Computed values

Calculations on caesium nitrite (Cm) with hybrid DFT (HSE06) yield a theoretical least direct gap of 4.67 eV.
With VASP (PBEsol with hybrid band edges), we obtain for GaN doped to 10^15 cm⁻³ with magnesium, grown at 920 °C in 10^0 bar of hydrogen with the anion chemical potential a fraction 1 of the way from the anion-poor to the anion-rich limit, and subsequently annealed at 920 °C (remark: hydrogen from H2 or its compound with the anion, whichever gives it the lower chemical potential) an acceptor level of 0.529 eV.
Calculations on Th3N3H2 (R3m) with r²SCAN+rVV10 yield a theoretical band gap of 0.00 eV.
Calculations on the chromium(III) impurity in Rb2NaInF6 at a pressure of 2.5 gigapascals with embedded-cluster CASCI(3,5) on r²SCAN orbitals yield a ⁴T2 absorption of 1.711 eV, a Stokes shift of ⁴T2 of 0.352 eV and an emission energy of 1.359 eV.
Calculations on BTON (P4/mmm) with r²SCAN+rVV10 yield a volume of 13.7 Å³ per atom.
Calculations on fcc protactinium metal(100) surface with DFT (r2SCAN) yield a surface energy of 1.92 J/m².
With DFT (r2SCAN), we obtain for NaB2AsO6 (Fdd2) a formation energy of -2.01 eV per atom.
Calculations on ordered Cs0.6Li0.4F (I4/mmm) with DFT (r2SCAN) yield a magnetic moment of 0.00 μB per atom.
Calculations on BaNiSn3 (I4mm) with r²SCAN+rVV10 yield a formation energy of -0.53 eV per atom.
Calculations on CuKrAt(101) surface (P4/nmm) with r²SCAN+D4 yield a surface energy of 0.08 J/m².
Calculations on MOF-74(Mg) with 1 out of 6 Mg atoms replaced by Ca and H on the aromatic rings with our DFT code (PBE-D3) yield a binding of PH3 of 60.2 kJ/mol, a density of 0.898 g/cm³, a largest sphere that fits of 11.1 Å and a largest sphere that passes of 10 Å.
With DFT (r2SCAN), we obtain for SrZnSnS4 (I-4) a theoretical least direct gap of 2.91 eV. Measurements on SrZnSnS4 (orthorhombic, Fdd2) find a band gap of 2.83 eV.
With our DFT code (PBEsol), we obtain for ZrO2: monoclinic ZrO2 with 1 C and 1 Y added, and 1 Zr removed, in charge state −1, structure 15412d an energy from the start of 0.01 eV.
Calculations on HfV2Ga4 (I4/mmm) with DFT (r2SCAN) yield a shear modulus of 97 GPa and a Young's modulus of 238 GPa.
Calculations on Na3AsS4 (Cmc21) with DFT (r2SCAN) yield a formation energy of -0.93 eV per atom.
With r²SCAN+rVV10, we obtain for ZnF2 (P-3m1) a density of 4.86 g/cm³, an energy above competing phases of 101 meV/atom and a cohesive energy of 3.67 eV/atom. As measured, ZnF2 (P42/mnm) has a cohesive energy of 3.63 eV per atom (heats of formation). As measured, ZnF2 (phase not stated) has a density of 4.95 g/cm³ (tetragonal).